Task: estimate the RPBE//rev-vdW-DF2 result for the reaction Mo(PhEt)* → Mo* + PhEt* on Mo(110) (PhEt: ethylbenzene).
Answer: activation barrier from the adsorbed reactant 0.46 eV

Task: estimate the optB88-vdW//rev-vdW-DF2 result for the surface reaction NH3_ads → NH2_ads + H_ads on Ru(0001) with 9.8 × 10¹⁴ cm⁻² of preadsorbed CH (1.02 nm² cell) (remark: the same calculation in rev-vdW-DF2 missed its lab check on clean surfaces' barriers; the barrier may be too high, as the path starts above the reactants' lowest state).
Answer: activation barrier from the adsorbed reactant 1.32 eV, reverse activation barrier from the separately adsorbed products 1.37 eV and energy of the transition state less that on the clean surface, both relative to the gas 0.18 eV